Calculated properties

[RPBE on r²SCAN geometries] rearranged form of bare monoclinic HfO2(001), then modified (O replaced by 2 Br: 0.9 per nm²), recoil ejection of Hf from the surface, kick along the outward normal to the Hf atom, which has 5 Hf-O and 1 Hf-Br bonds to the surface and lies 1.92 Å below the highest atom, 1.06 nm² cell at 0 K (remark: not checked against measurements): frozen-atom removal energy (to take neutral Hf far away with every atom frozen) = 21.34 eV
[r²SCAN+rVV10] bare Pt(111), C atom (in C5O5W; bonded to O and W; C-O 1.14 Å, C-W 2.05 Å) of the adsorbed product of the step W(CO)6 → W(CO)5* + CO*, coverage 0.94 per nm² (remark: the program warned about the relaxation's electronic state; the product may have lower forms): height above the adsorbate-free surface's top heavy atom = 2.7 Å
[HSE06-D3(BJ)//r²SCAN+rVV10] otherwise H-covered Si(001)-2×1, reaction BH3(g) → BH2* + H* (dissociative adsorption) at the two atoms of one dimer (bare Si and bare Si), 2.36 nm² cell (remark: r2SCAN+rVV10 missed its lab check on barriers; a higher saddle may lie on the way; the saddle covers only a later part of the step; the saddle covers only part of the step): reverse barrier = 0.04 eV
[r²SCAN on PBEsol geometries] wolfram in Im3̄m, Sn randomly substituted for W, N_defects/N_sites = 3.0/100: density of states at the Fermi level = 0.37 states/(eV atom)
[r²SCAN + harmonic transition-state theory] Si dangling bond with one O and two C back-bonds close to the interface between a SiO₂ overlayer and 3C-SiC(001), 0.8 Å into the 3C-SiC from interface 1, total charge +1, reaction: Si-H + H in a bond of the channel → bare Si + H2 (remark: one path at one site in one model; the bonds that change differ from those named; more than one step, with one saddle converged; only H's modes are counted; no tunnelling; the same calculation in HSE06 missed its lab check): kinetic isotope effect on the forward rate, hydrogen over deuterium (at 125 °C) = 3.2, kinetic isotope effect on the forward rate, hydrogen over deuterium (at 400 °C) = 2.2, kinetic isotope effect on the reverse rate, hydrogen over deuterium (at 125 °C) = 1.6, kinetic isotope effect on the reverse rate, hydrogen over deuterium (at 400 °C) = 1.8
[PBEsol + harmonic transition-state theory on rescaled r²SCAN geometries and vibrations] scandium trialuminide in Pm3̄m, interstitial Br (Brᵢ) diffusion, in its equilibrium configuration Br kicks out a host Al atom and occupies its site (remark: not checked against measurements; the small cell strains the saddle, raising its energy; most of the impurity would be trapped at vacancies, so a measured diffusivity would be lower): log10 of the diffusivity in m²/s (100 °C) = -22.8, log10 of the diffusivity in m²/s (400 °C) = -16.0, log10 of the diffusivity in m²/s (800 °C) = -12.8, activation energy of diffusion (Arrhenius slope at 400 °C) = 1.13 eV, log10 of the diffusion prefactor D0 in m²/s (400 °C) = -7.5
[DFT-PBEsol] α-cristobalite SiO2(101) with 4.9 single silanols per nm², band of the bend of OH bonded to Si (mixed with the Si-O stretch of OH bonded to Si; motion of the slab's own bonds; 3 modes per cell) at the reacting site after the step O-SiMe3* + HfCl4 → O-HfCl3* + SiMe3Cl (earlier: SiMe3(NMe2) binds at O-H and loses NMe2 as HNMe2), 1.6 nm² cell (remark: not checked against measurements; the product may have lower forms; less sure, as it couples to atoms that were held; rough, from few k-points): infrared intensity (per cell, summed over both in-plane directions) = 490 km/mol
[DD-PBE0 on HSE06 geometries] diamond (carbon), Au at a substitutional site, charge -2, spin 1/2, about Cs symmetry, nucleus: C with 4 C at 1.52 to 1.55 Å, 5.36 Å from the atom with the most spin: isotropic ¹³C hyperfine coupling a = 18.7 MHz, axial ¹³C hyperfine coupling b (A∥ = a + 2b) = 1.44 MHz, net spin on the atom (in its Voronoi cell) = 0.012 electrons
[rev-vdW-DF2] dissociation step C2(a) → 2 C(a) on NiAl(100) with an outermost Al layer (remark: the saddle has no imaginary mode on a rigid slab): C-C distance in the transition state (breaking bond) = 1.65 Å, net Bader charge on the adsorbate in the transition state = -3.48 e, zero-point correction to the forward barrier = -0.08 eV
[hybrid DFT (HSE06)] rutile germanium oxide, Ga dopant on a Ge site next to a Si dopant on a Ge site, charge 0, spin 1/2, about Cs symmetry, nucleus: Ge with 6 O at 1.83 to 2.05 Å, 2.05 Å from the atom with the most spin: quadrupole coupling eQVzz/h of ⁷³Ge = -25.7 MHz, field-gradient asymmetry η = 0.72, net spin on the atom (in its Voronoi cell) = -0.007 electrons, net s spin on the atom (in its PAW sphere) = -0.002 electrons, net p spin on the atom (in its PAW sphere) = -0.005 electrons, net d spin on the atom (in its PAW sphere) = -0.002 electrons
[G₀W₀@r²SCAN + r²SCAN+rVV10 relaxation energies] stibnite antimony(III) sulfide, N interstitial defect (remark: a lower state may be missing; an unsure finite-size correction; a charge may not be stable; not converged with the cell's size; not checked against measurements): transition level above valence band (+5/+4) = 0.50 eV
[DD-PBE0 on HSE06 geometries] diamond-cubic germanium, Sb at a substitutional site next to a Ge vacancy, at the measured lattice, charge -2, spin 1/2, about Cs symmetry, nucleus: Ge with 4 Ge at 2.45 to 2.46 Å, 4.3 Å from the atom with the most spin, mean of 2 alike (remark: probably depends on the cell's size; the isotropic part lacks core polarization): isotropic ⁷³Ge hyperfine coupling a = -3.53 MHz, axial ⁷³Ge hyperfine coupling b (A∥ = a + 2b) = -1.01 MHz
[PBEsol on HSE06 geometries] disilicon dinitride oxide in Cmc2₁, Mn dopant on a Si site, charge -1, spin 2, about C1 symmetry, nucleus: N with 2 Si at 1.67 Å and 1 Mn at 1.96 Å, 1.96 Å from the atom with the most spin: isotropic ¹⁴N hyperfine coupling a = 3.81 MHz, axial ¹⁴N hyperfine coupling b (A∥ = a + 2b) = 0.58 MHz, quadrupole coupling eQVzz/h of ¹⁴N = -1.30 MHz, net spin on the atom (in its Voronoi cell) = 0.104 electrons
[HSE06 on r²SCAN geometries] amorphous In-Ga-Zn oxide (In:Ga:Zn = 4:1:1), In atom (bonded to 6 O; 3.32 Å from the defect) at interstitial H (charge -1; as H on metal; nearest metals In at 1.8 Å, Zn at 2.0 Å, In at 2.6 Å, Ga at 3.0 Å and Ga at 3.2 Å) (remark: such values missed their lab check, which had only other elements; a learned potential made the glass; usually not the lowest form at this charge): quadrupole coupling C_Q of ¹¹⁵In = -111 MHz
[DFT (LDA)] ZrO₂ (Pca2₁) doped with Ti at 12.5% of the cation sublattice, (001) film with ε_xx = ε_yy = -2% in the film plane, one Zr₂₈Ti₄O₆₄ SQS supercell, homogeneous reversal via space group Pbcm, O atoms traversing the cation planes (remark: the same calculation in r2SCAN+rVV10 missed its lab check; real films switch at far lower fields): intrinsic coercive field from the path's steepest slope (forward) = 13.1 MV/cm, intrinsic coercive field from the path's steepest slope (backward) = 12.3 MV/cm
[r²SCAN with HSE06 band edges] ferroelectric lithium metatantalate, Pt interstitial defect, growth conditions chosen to minimise the dopant's formation energy, Pt chemical potential 0 eV referenced to the element (remark: a lower state may be missing; the guest may have taken a host atom's site; not checked against measurements): formation energy with Fermi level at valence band top (charge +2) = -1.79 eV
[DFT (r2SCAN)] zinc-blende Si₀.₅Ge₀.₅ in F4̄3m, H interstitial defect next to an O interstitial defect, chemically ordered alloy, total spin moment of 0 μ_B in the +1 charge state and 1 μ_B in the 0 charge state, with the +1 state in a metastable geometry (remark: one charge is never the lowest (negative U); one vibration describes it poorly; from an extrapolated curve; such values missed their lab check): Huang Rhys factor (charge +1, from the geometry of charge 0) = 18
[B3LYP-D4/C-PCM] fourth intermediate in the aqueous cleavage of the Si-N bond of Si(NHSiH3)F2-NHSiH3 (a cluster model of silicon nitride) by H2F3⁻, 3 further explicit waters, etchant at 1 mol/L, associative path; at this point: adduct: Si-N distance (bond to the leaving group) = 1.951 Å
[r²SCAN on r²SCAN+rVV10 geometries] bare β-Ga2O3(010), reacted ZnEt2 (split into C2H5Zn (on Ga and O) and C2H5 (on Ga)), coverage 0.73 per nm² (remark: the surface is metastable, as it has a lower form; other products may be lower): shift of the vacuum level by the adsorbate (relative to the adsorbate-free surface) = -0.86 eV
[optB88-vdW//rev-vdW-DF2] CH₃N(CH)CH₂(a) → CH₃NCH₂(a) + CH(a) at the Al-terminated Ni₂Al₃(101̄1) surface (remark: the same calculation in rev-vdW-DF2 missed its lab check): activation barrier from the adsorbed reactant = 0.96 eV
[binary-encounter-Bethe (BEB) theory on G0W0 levels//ωB97X-D3(BJ)] gaseous Zr(NH2)(NMe2), name: amido(dimethylamido)zirconium (remark: not checked against measurements; a ground state's spin is unsure; spin-contaminated): total electron-impact ionization cross section at 8 eV = 1.38 Å², total electron-impact ionization cross section at 10 eV = 2.69 Å², total electron-impact ionization cross section at 12 eV = 4.13 Å², total electron-impact ionization cross section at 15 eV = 6.29 Å², total electron-impact ionization cross section at 20 eV = 10.0 Å², total electron-impact ionization cross section at 30 eV = 14.7 Å²
[DFT (r2SCAN)] Ga7AlAs8 in F-43m, Na on Al's site, an ordered alloy (remark: the spin is unsure): unpaired electrons (charge 0) = 2, unpaired electrons (charge -1) = 1, unpaired electrons (charge -2) = 0.0, local moment on the Na atom (charge 0, in its PAW sphere) = 0.02 μB, local moment on the Na atom (charge -1, in its PAW sphere) = 0.01 μB
[harmonic transition-state theory on rev-vdW-DF2] reaction Cu(P(CH3)3)(Cp)* → Cu(cyclo[CCHCHCHCH])(P(CH3)3)* + H* on Al-terminated θ-CuAl2(001) precovered with 6.6 CH3 per nm², surface cell area 1.83 nm² (remark: this method missed its lab check on clean surfaces' barriers; the surface itself rearranges; the layer rearranges into a higher form than its reference, and a lower one may exist; may be too fast, as any rise to the separated fragments isn't counted): log10 of the forward rate constant in s⁻¹ (200 °C) = 1.9, log10 of the forward rate constant in s⁻¹ (300 °C) = 3.6, log10 of the forward rate constant in s⁻¹ (400 °C) = 4.8
[DFT (r2SCAN)] amorphous ternary oxide containing gallium and zinc in a mole ratio of 1 to 1, O atom (bonded to 1 Ga and 2 Zn; 2.91 Å from the defect) at an O vacancy holding one H (charge +1; as H on metal; the missing O was bonded to 1 Ga and 3 Zn; nearest metals Ga at 1.9 Å, Zn at 2.1 Å, Zn at 2.7 Å, Ga at 2.8 Å and Zn at 3.1 Å) (remark: such values missed their lab check; a learned potential made the glass): quadrupole coupling C_Q of ¹⁷O = 3.94 MHz, field-gradient asymmetry η = 0.65